Simulation summary

1. rutile SnO2 [P42/mnm], Ta on Sn's site next to Zn on Sn's site, charge +1, spin 1, about C1 symmetry, nucleus: Ta with 6 O at 1.86 to 2.09 Å, part of the defect, 4.9 Å from the atom with the most spin: DD-PBE0 on HSE06 geometries (remark: transition-metal guests' couplings missed their lab check; the PAW potential made test molecules' isotropic parts too large; the isotropic part lacks core polarization) A_iso(¹⁸¹Ta) -0.21 MHz
2. HfZrO₄ (hafnium zirconium oxide) [Pc, No. 7], complex of a Ta dopant on a Hf site and a Sc dopant on a Hf site, polar orthorhombic phase, Hf and Zr in alternate (001) planes, charge +1, spin 1/2, about C1 symmetry, nucleus: Ta with 7 O at 1.92 to 2.24 Å, part of the defect, 4.35 Å from the atom with the most spin: DFT-HSE06 (remark: transition-metal guests' couplings missed their lab check; the PAW potential made test molecules' isotropic parts too large; the isotropic part lacks core polarization; in a test radical the isotropic part was over 25% off the all-electron value) A_iso(¹⁸¹Ta) 1.26 MHz